Calculated properties

tetragonal CoF3 [I4/mcm], couplings: orders-hse06, transition: Néel, kelvin: 300
functional: UppASD on a fit to orders in HSE06
highest magnon frequency at room temperature: 19.0 THz
linewidth of the highest spin-wave mode at room temperature: 1.4 THz
antiferromagnetic ordering temperature T_N taken for the spin dynamics: 724 K

tetragonal FeOsO4 [I4_1md], couplings: orders-hse06, transition: Néel, kelvin: 300
functional: UppASD on a fit to orders in HSE06
highest magnon frequency at room temperature: 44.5 THz
antiferromagnetic ordering temperature T_N taken for the spin dynamics: 1052 K

tetragonal SrTmCuFeO5 [P4mm], couplings: orders-hse06, transition: Néel, kelvin: 300
functional: UppASD on a fit to orders in HSE06
highest magnon frequency at room temperature: 79.3 THz
linewidth of the highest spin-wave mode at room temperature: 3.8 THz
antiferromagnetic ordering temperature T_N taken for the spin dynamics: 765 K

orthorhombic Fe2O3 [Pmma], couplings: orders-hse06, transition: Néel, kelvin: 300
functional: UppASD on a fit to orders in HSE06
highest magnon frequency at room temperature: 36.1 THz
linewidth of the highest spin-wave mode at room temperature: 2.1 THz
antiferromagnetic ordering temperature T_N taken for the spin dynamics: 1113 K

monoclinic Co3F10 [P2_1], couplings: orders-hse06, transition: Néel, kelvin: 300
functional: UppASD on a fit to orders in HSE06
highest magnon frequency at room temperature: 12.2 THz
linewidth of the highest spin-wave mode at room temperature: 2.0 THz
antiferromagnetic ordering temperature T_N taken for the spin dynamics: 398 K

orthorhombic CaRu2O6 [Pnma], couplings: orders-hse06, transition: Néel, kelvin: 300
functional: UppASD on a fit to orders in HSE06
highest magnon frequency at room temperature: 21.9 THz
linewidth of the highest spin-wave mode at room temperature: 2.1 THz
antiferromagnetic ordering temperature T_N taken for the spin dynamics: 509 K

tetragonal SrCrSb [P4/nmm], couplings: orders-hse06, transition: Néel, kelvin: 300
functional: UppASD on a fit to orders in HSE06
highest magnon frequency at room temperature: 31.1 THz
linewidth of the highest spin-wave mode at room temperature: 1.5 THz
antiferromagnetic ordering temperature T_N taken for the spin dynamics: 799 K